* magnesium bismuth telluride (MgBi2Te4) (R-3m, rhombohedral): PET-OMat-S+D3(BJ) (machine-learned potential) modulus of rigidity (Hill average) 22.90 GPa, Young's modulus (Voigt–Reuss–Hill average) 58.53 GPa, elastic modulus C11 75.65 GPa, elastic modulus C12 26.72 GPa, elastic modulus C13 32.68 GPa, elastic modulus C33 60.71 GPa
* Mg3CoF8 (C2/m): DFT-LDA magnetic moment per atom 0.2 Bohr magnetons per atom
* zirconium silicide (Zr8Si) (I4/mmm, tetragonal): MS-B86bl (remark: doubtful: it includes the strain energy of another functional's geometry) E_f -0.1 eV per atom
* Ti2Sn (Cmcm): DFT (PBEsol) density of electronic states g(E) within roughly 0.4 eV on either side of the Fermi level 1.091 states/eV per atom
* Cd5Se3Te2 (Cm, monoclinic), As_Te defect (site 1 of 2), substitution level 1/6: DFT-LDA (remark: doubtful) net spin magnetization integrated over the cell 0.006 Bohr magnetons, largest single-site spin moment (m_max) 0.001 Bohr magnetons
* Pd3Cu (P63/mmc), (10-10) surface, 9.3 Å film: r2SCAN meta-GGA average nearest-neighbor distance ⟨dNN⟩ 2.639 Å, geometric slab thickness excluding atomic radii 7.445 Å, smallest interatomic separation 2.617 Å
* AlPSiS (P3m1), sheet, 1 layer: r²SCAN+D3(BJ)-ATM (remark: doubtful) ionization energy 6.5 eV
* intermetallic LiCu3AgZn4 (Imm2, orthorhombic): HSE03 atomic volume 14 Å³/atom
* ScNb2Si2 (P4/mbm), (100) surface, 13.7 Å film: HISS density of electronic states g(E) within roughly 0.2 eV on either side of the Fermi level 0.487 states/eV per atom
* intermetallic NbV4Mn5(110) (P4/mmm, tetragonal), 4.1 Å thick film: r2SCAN meta-GGA (remark: doubtful) average nearest-neighbor distance ⟨dNN⟩ 2.510 Å, geometric slab thickness excluding atomic radii 2.624 Å, smallest interatomic separation 2.495 Å
* As3Se4 (R-3m, rhombohedral), two-dimensional crystal, 2-layer-thick film: rVV10 work function φ 4.6 eV
* barium scandium tantalum oxide (Ba3Sc2TaO9) (P-3m1, trigonal): HSE03 density of electronic states g(E) within roughly 0.4 eV on either side of the Fermi level 0.469 states/eV per atom
* MgBa2SO6(110) (Fm-3m, cubic), 11.0 Å thick film: optB88-vdW ionization energy 4.8 eV
* yttrium nickel palladium phosphide (Y2NiPd7P4) (P-1, triclinic), two dopants in close proximity: r²SCAN+SOC density of electronic states g(E) within roughly 0.4 eV on either side of the Fermi level 0.396 states/eV per atom
* Zn5MgSSe5 (Pm, monoclinic), neutral Mg_Zn defect (site 4 of 5), relative to the pure elements, supercell of 24 atoms: AM05 (remark: doubtful: it includes the strain energy of another functional's geometry) formation enthalpy -1.0 eV
* HfSSe (P3m1), neutral S interstitial, 45-atom cell: r²SCAN+D3(BJ) computed widest band gap in the vicinity of the Fermi level 0.679 eV, computed E_gap (HOMO-LUMO) 0.679 eV